At the r2SCAN+rVV10 level, the reaction S-S + H2 → S-H + H-S of one molecule with one S-S bond in amorphous-phase GeS2 (at one 2.06 Å bond picked for a low transition state, for a low product and as typical, with the attacked S bonded to 1 S and 1 Ge, and the leaving S to 1 S and 1 Ge at an angle of 101° to the bond, with the molecule beside it, before it reacts) (remark: a learned potential made the glass) shows a r(S_attacked···S_leaving) of 2.06 angstrom, a S(attacked)–H(attacking, from the molecule) distance of 3.24 angstrom, a H(attacking)–H(transferred) distance of 0.75 angstrom and a distance between the leaving-group sulfur and the transferring hydrogen of 3.45 angstrom.